- orthorhombic In4PtPdSr2 (Amm2): r²SCAN (remark: metallic, and in good metals electrons carry most of the heat) bulk modulus divided by modulus of rigidity 2.02, longitudinal sound velocity 3.42 km/s, transverse acoustic velocity 1.87 km/s, Debye sound velocity vD 2.08 km/s, Debye temp. 213 K, theoretical minimum κL 0.47 W/m·K
- monoclinic Pu4Al4O11 (Pm): r²SCAN mean atomic volume 11.1 Å³ per atom
- tetragonal PuOI (P4/nmm): r2SCAN+rVV10 principal component of the electric field gradient at the oxygen site 0.85 ×10²¹ V/m², oxygen electric field gradient (EFG) asymmetry parameter 0.80, O quadrupolar coupling constant CQ (absolute value) 0.525 MHz, highest NQR transition frequency for O 0.143 MHz, principal component of the electric field gradient at the iodine site -4.23 ×10²¹ V/m², iodine electric field gradient (EFG) asymmetry parameter 0.44
- Na3ZrF7 (Cm): r²SCAN formation energy relative to the convex hull 15 meV atom⁻¹, energy of cohesion 4.88 eV per atom, crystallographic density Dx 3.23 g/cc
- tetragonal BiIn2Y (P4/mmm): r2SCAN+rVV10 (remark: metallic, and in good metals electrons carry most of the heat) bulk modulus divided by modulus of rigidity 3.40, longitudinal sound velocity 3.14 km/s, transverse acoustic velocity 1.44 km/s, Debye sound velocity vD 1.63 km/s, Debye temp. 163 K, theoretical minimum κL 0.38 W/m·K
- monoclinic TbLiK2Cl6 (P21/c): r2SCAN+rVV10 mean atomic volume 25.8 Å³ per atom
- Y6Ni2Bi (Immm): r²SCAN resistivity–mean free path product along the worst axis 41.5 ×10⁻¹⁶ Ω m²
- Sc5Co4Au (P4/mmm): r²SCAN Sc 3d contribution to N(EF) in states per eV per Sc atom 0.31, Co 3d contribution to N(EF) in states per eV per Co atom 0.13, Au 5d contribution to N(EF) in states per eV per Au atom 0.062
- monoclinic W2Rb2O7 (P21/c): HSE calculated E_gap 3.93 eV
- rhombohedral ZnNi2CoSc4 (R-3m): r²SCAN magnetization M 0.00 Bohr magnetons per atom
- Sc2CoNiGa10 (P4/mmm): r²SCAN resistivity–mean free path product along the worst axis 39.8 ×10⁻¹⁶ Ω m²
- triclinic Ag2SbTe5 (P-1): r2SCAN+rVV10 average partial charge on silver by Bader partitioning 0.14 e, average partial charge on antimony by Bader partitioning 0.37 e, average partial charge on tellurium by Bader partitioning -0.13 e
- Cu5In (P-62m): r²SCAN resistivity–mean free path product along the worst axis 9.25 ×10⁻¹⁶ Ω m²
- hexagonal YF3 (P63/m): r²SCAN single-crystal elastic constant C11 101 GPa, single-crystal elastic constant C12 54.6 GPa, single-crystal elastic constant C13 52.4 GPa, single-crystal elastic constant C33 186 GPa, single-crystal elastic constant C44 53.9 GPa
- tetragonal UCuBa2O6 (I4/m): r2SCAN+U average partial charge on barium by Bader partitioning 1.61 e, average partial charge on copper by Bader partitioning 1.23 e, average partial charge on uranium by Bader partitioning 2.87 e, average partial charge on oxygen by Bader partitioning -1.22 e
- orthorhombic RhMoV2 (Cmcm): r²SCAN spectral width of the hyperbolic regime 0.00 eV, average imaginary part of the interband relative permittivity (800–2500 nm) 58
- monoclinic AlSeBr7 (Pc): HSE calculated E_gap 3.14 eV
- monoclinic PtLiCl4 (C2/c): r2SCAN+rVV10 mean atomic volume 21.2 Å³ per atom
- weberite-type Ag2MgCrF7 (Imma): r2SCAN+U bulk modulus divided by modulus of rigidity 2.77, longitudinal sound velocity 4.95 km/s, transverse acoustic velocity 2.44 km/s, Debye sound velocity vD 2.74 km/s, Debye temp. 347 K, theoretical minimum κL 0.99 W/m·K
- monoclinic PtTeICl (P21/m): r2SCAN+rVV10 effective electron mass at 13° to the a direction 0.31 mₑ, me*[010] 0.40 mₑ, electron m* at 13° relative to the a–b plane normal 0.57 mₑ
- hexagonal GaPtNb (P-6m2): r²SCAN ε2^inter(3 eV) 16, ε2^inter(5 eV) 17
- tetragonal SnInPd6 (P4/mmm): r²SCAN average imaginary part of the interband relative permittivity (800–2500 nm) 31
- rhombohedral InCu2Ba (R-3m): r²SCAN average partial charge on barium by Bader partitioning 1.20 e, average partial charge on copper by Bader partitioning -0.45 e, average partial charge on indium by Bader partitioning -0.31 e
- hexagonal PdGe (P63/mmc): r²SCAN volume-normalized absorption cross section of a small nanosphere in water (400–700 nm) 21 μm²/μm³, volume-normalized absorption cross section of a small nanosphere in water (700–1350 nm) 6.2 μm²/μm³
- cubic H (Pa-3): r2SCAN+rVV10 energy separation between the two highest valence bands 0.00 eV
- tetragonal MnMg2CaS4 (I4/mmm): r²SCAN Mg quadrupolar coupling constant CQ (absolute value) 1.65 MHz, highest NQR transition frequency for Mg 0.496 MHz, principal component of the electric field gradient at the manganese site -3.92 ×10²¹ V/m², manganese electric field gradient (EFG) asymmetry parameter 0.00, Mn quadrupolar coupling constant CQ (absolute value) 31.3 MHz, highest NQR transition frequency for Mn 9.38 MHz
- Ti5Co (P63/mmc): r²SCAN average atomic basin volume of titanium from Bader analysis 14.7 Å³, average atomic basin volume of cobalt from Bader analysis 21.9 Å³
- monoclinic C5H4OS3 (P21/c): r2SCAN+rVV10 C 2p PDOS per atom integrated over occupied states 2.6, occupied C 2p band centre relative to the VBM -5.88 eV, H 1s PDOS per atom integrated over occupied states 0.7, occupied H 1s band centre relative to the VBM -6.07 eV, O 2p PDOS per atom integrated over occupied states 4.6, occupied O 2p band centre relative to the VBM -4.77 eV
- C15H14N2O (P-1): r2SCAN+rVV10 C 2p PDOS per atom integrated over occupied states 2.8, occupied C 2p band centre relative to the VBM -4.40 eV, H 1s PDOS per atom integrated over occupied states 0.7, occupied H 1s band centre relative to the VBM -5.54 eV, O 2p PDOS per atom integrated over occupied states 4.7, occupied O 2p band centre relative to the VBM -2.79 eV
- cubic RuLaP (P213): r²SCAN distance between the nearest ruthenium and phosphorus atoms 2.29 Å, distance between the nearest lanthanum and phosphorus atoms 3.07 Å
- orthorhombic CuSc6C4 (Cmcm): r²SCAN average atomic basin volume of scandium from Bader analysis 10.7 Å³, average atomic basin volume of copper from Bader analysis 26.3 Å³, average atomic basin volume of carbon from Bader analysis 18.7 Å³
- monoclinic Bi3Y4Sb (P2/c): r2SCAN+rVV10 N(EF) including spin-orbit coupling 0.14 per eV per atom